Simulation summary

Task: estimate the rev-vdW-DF2 result for a (100)-oriented tetragonal ScV₂ surface in I4/mmm, No. 139 (7.9 Å thick).
Answer: work function 3.40 eV

Task: estimate the HSE result for a (100)-oriented orthorhombic SrAg₄Ge₂ surface in Cmmm, No. 65 (11.0 Å thick) (remark: doubtful: it includes the strain energy of another functional's geometry).
Answer: surface energy 0.93 J/m²

Task: estimate the HSE result for orthorhombic BeZnTe₂ in Pna2₁, No. 33.
Answer: volume 25.4 Å³ per atom

Task: estimate the MS0 result for the As_P defect in a sheet of NaAlP₂Se₆ (25% As doping).
Answer: calculated widest gap near the Fermi level 2.554 eV and calculated gap between filled and empty levels 2.554 eV